Computed values

Q: What does r2SCAN on HSE06 geometries give for Ca at the Hf position next to Ta at the Hf position in monoclinic HfO2 (charge -2, spin 1/2, about C1 symmetry, nucleus: Hf with 7 O at 2.04 to 2.24 Å, 3.58 Å from the atom with the most spin) (remark: hardly checked against measurements for such a metal; the isotropic part lacks core polarization)?
A: The isotropic ¹⁷⁷Hf hyperfine coupling a is 4.57 MHz and the axial ¹⁷⁷Hf hyperfine coupling b (A∥ = a + 2b) is -0.22 MHz.